Within DFT (LDA), a neutral Zn monovacancy in monoclinic Zn4Ag8Ca in C2/m (pure-element reservoirs, 26-atom supercell) (remark: doubtful: it includes the strain energy of another functional's geometry) is found to have a formation energy of 1.2 eV.